First-principles data

| Compound | Symmetry | measured | Theory | Result |
|---|---|---|---|---|
| Pd₁₃Ge₂ | P1̄ | - | DFT (r2SCAN) | density 11.33 g/cm³; energy above competing phases 32 meV/atom; cohesive energy 4.29 eV/atom; states at Fermi level 0.65 per eV per atom |
| Ce5Zr3O16 | C222 | - | r²SCAN+rVV10 | density 6.73 g/cm³; energy above competing phases 41 meV/atom; cohesive energy 7.29 eV/atom |
| ZrAu₂ | I4/mmm | - | DFT (r2SCAN) | density 14.32 g/cm³; energy above competing phases -36 meV/atom; cohesive energy 4.82 eV/atom; states at Fermi level 0.34 per eV per atom |
| fluorite-type CuAl₂ | - | CuAl2 (khatyrkite, I4/mcm): density 4.42 g/cm³ (calculated from X-ray cell, natural crystal with minor Zn) | DFT-PBEsol | density 4.16 g/cm³; energy above competing phases -28 meV/atom; states at Fermi level 0.28 per eV per atom |